With scalar-relativistic MP2, we obtain for a free pair of neutral copper and osmium atoms (head-on impact, CM-frame energies, lowest electronic state obtained) (remark: not checked against measurements; lacks spin-orbit coupling, which matters here) a distance of closest approach (at 1 eV) of 1.865 Å, a distance of closest approach (at 30 eV) of 1.332 Å and a distance of closest approach (at 100 eV) of 1.086 Å.
With scalar-relativistic PBE0, we obtain for a free pair of neutral sodium and tungsten atoms (head-on impact, CM-frame energies, lowest electronic state obtained) (remark: not checked against measurements; lacks spin-orbit coupling, which matters here) a distance of closest approach (at 1 eV) of 2.103 Å, a distance of closest approach (at 3 eV) of 1.891 Å, a distance of closest approach (at 10 eV) of 1.577 Å, a distance of closest approach (at 30 eV) of 1.284 Å and a distance of closest approach (at 100 eV) of 0.988 Å.
Calculations on a free pair of neutral helium and bismuth atoms (head-on impact, CM-frame energies, lowest electronic state obtained) with scalar-relativistic LDA (remark: not checked against measurements; lacks spin-orbit coupling, which matters here) yield a distance of closest approach (at 1 eV) of 2.079 Å, a distance of closest approach (at 3 eV) of 1.568 Å, a distance of closest approach (at 10 eV) of 1.245 Å, a distance of closest approach (at 30 eV) of 0.986 Å and a distance of closest approach (at 100 eV) of 0.716 Å.
Calculations on an isolated pair of neutral N and Ba atoms (lowest electronic state found, head-on collision, by centre-of-mass energy) with scalar-relativistic ωB97M-V (remark: not checked against measurements) yield a distance of closest approach (at 1000 eV) of 0.460 Å and a distance of closest approach (at 3000 eV) of 0.2963 Å.
With scalar-relativistic PBE0, we obtain for a free pair of neutral boron and yttrium atoms (head-on impact, CM-frame energies, lowest electronic state obtained) (remark: not checked against measurements) a distance of closest approach (at 1 eV) of 1.593 Å, a distance of closest approach (at 3 eV) of 1.474 Å, a distance of closest approach (at 10 eV) of 1.262 Å, a distance of closest approach (at 30 eV) of 1.043 Å, a distance of closest approach (at 100 eV) of 0.802 Å and a distance of closest approach (at 300 eV) of 0.575 Å.
With scalar-relativistic r2SCAN, we obtain for a free pair of neutral titanium and bromine atoms (head-on impact, CM-frame energies, lowest electronic state obtained) (remark: not checked against measurements) a distance of closest approach (at 300 eV) of 0.794 Å, a distance of closest approach (at 1000 eV) of 0.546 Å and a distance of closest approach (at 3000 eV) of 0.3807 Å.
Calculations on a free pair of neutral yttrium and gold atoms (head-on impact, CM-frame energies, lowest electronic state obtained) with scalar-relativistic ωB97M-V (remark: not checked against measurements) yield a distance of closest approach (at 1000 eV) of 0.722 Å and a distance of closest approach (at 3000 eV) of 0.527 Å.
Calculations on an isolated pair of neutral Ir and Tl atoms (lowest electronic state found, head-on collision, by centre-of-mass energy) with scalar-relativistic MP2 (remark: not checked against measurements; lacks spin-orbit coupling, which matters here; less sure, as one determinant describes the pair poorly) yield a distance of closest approach (at 1 eV) of 2.010 Å, a distance of closest approach (at 3 eV) of 1.920 Å and a distance of closest approach (at 10 eV) of 1.762 Å.